wurtzite AlN (space group P63mc), Ti on Al's site next to Zn on Al's site, charge -1, spin 1/2, about Cs symmetry, nucleus: Al with 4 N at 1.85 to 1.90 Å, 3.19 Å from the atom with the most spin, mean of 2 alike by DD-PBE0 on HSE06 geometries (remark: the isotropic part lacks core polarization) => ²⁷Al isotropic hyperfine coupling constant 11.4 MHz, ²⁷Al anisotropic hyperfine constant b (A∥ = a + 2b) 0.96 MHz
α-Al2O3, Rh interstitial (Rh(i)), charge +2, spin 1/2, about Ci symmetry, nucleus: Al with 6 O at 1.80 to 2.09 Å and 1 Rh at 2.27 Å, 2.27 Å from the atom with the most spin, mean of 2 alike by r2SCAN on HSE06 geometries (remark: the isotropic part lacks core polarization) => ²⁷Al isotropic hyperfine coupling constant -9.43 MHz, ²⁷Al anisotropic hyperfine constant b (A∥ = a + 2b) 0.81 MHz